Calculated properties

the reaction MoO2(CH3)Br* → MoO2Br* + CH3* on Mo(321) / harmonic transition-state theory on optB88-vdW//rev-vdW-DF2 (remark: the same calculation in rev-vdW-DF2 missed its lab check on barriers; further bonds break past the saddle) / 200 °C forward rate constant, log10(k/s⁻¹) 9.1 / 300 °C forward rate constant, log10(k/s⁻¹) 9.8 / 400 °C forward rate constant, log10(k/s⁻¹) 10.3 / log10 of the backward rate constant in site⁻¹ s⁻¹ at 300 °C and unit coverages 2.7
the reaction H2* + O* → OH* + H* on Ru(10-11) / harmonic transition-state theory on RPBE//rev-vdW-DF2 / log₁₀(k1/s⁻¹), forward step, per site with θ = 1 for each adsorbed reactant, T = 200 °C 1.9 / log₁₀(k1/s⁻¹), forward step, per site with θ = 1 for each adsorbed reactant, T = 300 °C 3.8 / log₁₀(k1/s⁻¹), forward step, per site with θ = 1 for each adsorbed reactant, T = 400 °C 5.1 / log10 of the backward rate constant in site⁻¹ s⁻¹ at 300 °C and unit coverages 3.8